mBJ gives BaZrSn2O7 (space group C2) a hole conductivity effective mass (directional harmonic mean) of 2.496 m0.
PBEsol gives cubic Ni3Pb (space group Pm-3m) an enthalpy of formation of 0.10 eV per atom.